Calculations on Gd–Si co-doped polar o-phase Hf0.5Zr0.5O2 (Pca2_1) with Gd on 6.25% and Si on 3.12% of cation sites, compensated by vacancies on 1.56% of O sites (cell relaxed to zero stress, single Zr15Hf14Gd2SiO63 SQS, all units switched together through Pbcm, oxygen penetrating the cation planes) with r2SCAN (remark: not checked against measurements) yield a ferroelectric switching barrier of 147.5 meV per formula unit, an energy of the switched state referenced to the as-built state, dopants staying on the same sites of 12.4 meV per formula unit and a switched charge density along c divided by two (Ps) of 72.0 μC/cm2. Calculations on a C atom (in C2H6In; bonded to 3 H and In; one of 2 alike) of reacted InMe3 (split into C2H6In (on O) and CH3 (on Si)) on dehydrated a-SiO2 surface carrying free OH groups (1.4 per nm²) alongside strained, exposed Si atoms (areal coverage of 0.69 per square nanometer) with PBEsol ΔSCF on r2SCAN+rVV10 geometries (remark: its lab check passed, but had no case like this; one small patch, and a learned potential made the glass; the surface is metastable, as it has a lower form; other products may be lower) yield a C 1s BE (vs. E_vac of the adsorbate-free surface, one-point calibration to experiment) of 289.77 eV. Calculations on thermal ALD of NiSi2 on Si-terminated NiSi2(111) from NiCp(NO), then Si3H8 (doses: 10 Pa for 2 s then 100 Pa for 10 s, with 5 s purges) with a mean-field microkinetic model on RPBE//rev-vdW-DF2 (worse than guessing on published processes) (remark: this model missed its lab check; growth from the precursor alone may be false; the model has no sink for the precursor's carbon, so any that stays limits growth; saturation is unsure, as dense layers rebuild the surface; no growth of NiSi2, with solid C favoured; that may be false, as this functional puts deposition too far uphill; not yet steady) yield a net Ni GPC at 400 °C of 0.00 atoms/nm² and a net Si GPC at 400 °C of 0.00 atoms/nm². With r2SCAN on HSE06 geometries, we obtain for an O self-interstitial (O_i) in MgO (charge +1, spin 1/2, about C2h symmetry, nucleus: Mg with 6 O at 1.94 to 2.17 Å, 1.95 Å from the atom with the most spin, mean of 4 alike) a CQ(²⁵Mg) of -9.14 MHz and a net unpaired spin inside the atomic Voronoi polyhedron of -0.002 electrons.